{"compound": "Y2SbTe", "space_group": "R3m, No. 160", "method": "PBEsol", "ρ(300 K) [micro-ohm cm]": 48.2}
{"compound": "CaMgPd2Zn", "space_group": "I-4m2", "method": "PBEsol", "ρ(300 K) [micro-ohm cm]": 8.2}
{"compound": "Ir2PtCu2Al3", "space_group": "Cmm2, No. 35", "method": "PBEsol", "ρ(300 K) [micro-ohm cm]": 18.9}
{"compound": "Ti2LiAl3", "space_group": "Cmmm", "system": "on the lattice of Ti2ZnAl3", "method": "r2SCAN", "ρ(300 K) [micro-ohm cm]": 18.5}